DFT results

When the Si-terminated HfSi(210) slab with SiFI2 adsorbed (bulk axes b < c < a) is calculated with rev-vdW-DF2, the shortest bond from adsorbate Si to surface Hf is 2.64 Å, the shortest bond from adsorbate I to surface Hf is 2.94 Å, the F-Si bond length within the adsorbate is 1.62 Å and the longest Si-I bond length within the adsorbate is 2.75 Å.